When Al1 Nb1 [P4/nmm, #129] is calculated with DFT-PBEsol, the bulk resistivity × MFP, basal plane is 8.729 10⁻¹⁶ Ω m² and the bulk resistivity × MFP, c direction is 13.46 10⁻¹⁶ Ω m².

We ran DFT-PBEsol on Ca2 Ni3 Pt1 [R3̄m, #166] and found that its bulk resistivity × MFP, basal plane is 12.10 10⁻¹⁶ Ω m², its bulk resistivity × MFP, c direction is 10.05 10⁻¹⁶ Ω m², its polycrystalline Poisson's ratio ν (Hill average) is 0.302, its longitudinal wave velocity of the polycrystalline aggregate is 4.868 km/s, its shear sound speed (polycrystalline) is 2.593 km/s and its θD^el is 345.2 K.

When Ag1 Cu2 Ta1 [P6̄m2, #187] is calculated with DFT-r2SCAN, the bulk resistivity × MFP, basal plane is 7.961 10⁻¹⁶ Ω m² and the bulk resistivity × MFP, c direction is 15.73 10⁻¹⁶ Ω m².

When Ba2 Sr1 Zn1 [P4mm, #99] is calculated with DFT-r2SCAN, the bulk resistivity × MFP, basal plane is 21.93 10⁻¹⁶ Ω m² and the bulk resistivity × MFP, c direction is 18.45 10⁻¹⁶ Ω m².

When Al1 Sc3 [I4/mmm, #139] (same cell size and shape as Sc₃Ga) is calculated with DFT-r2SCAN, the bulk resistivity × MFP, basal plane is 28.28 10⁻¹⁶ Ω m² and the bulk resistivity × MFP, c direction is 36.51 10⁻¹⁶ Ω m².

When Ca1 Ga2 Ge1 Pd1 [I4mm, #107] is calculated with DFT-PBEsol, the bulk resistivity × MFP, basal plane is 12.99 10⁻¹⁶ Ω m², the bulk resistivity × MFP, c direction is 15.27 10⁻¹⁶ Ω m², the polycrystalline Poisson's ratio ν (Hill average) is 0.331, the longitudinal wave velocity of the polycrystalline aggregate is 4.345 km/s, the shear sound speed (polycrystalline) is 2.185 km/s and the θD^el is 274.2 K.

When AuCuCoSn [P3m1] (at 10 GPa) is calculated with DFT-PBEsol, the bulk resistivity × MFP, basal plane is 10.67 10⁻¹⁶ Ω m² and the bulk resistivity × MFP, c direction is 14.81 10⁻¹⁶ Ω m².

We ran DFT-PBEsol on Ba1 P2 Ti2 [I4/mmm, #139] and found that its bulk resistivity × MFP, basal plane is 12.37 10⁻¹⁶ Ω m², its bulk resistivity × MFP, c direction is 16.55 10⁻¹⁶ Ω m², its polycrystalline Poisson's ratio ν (Hill average) is 0.279, its longitudinal wave velocity of the polycrystalline aggregate is 4.922 km/s, its shear sound speed (polycrystalline) is 2.726 km/s and its θD^el is 326.9 K.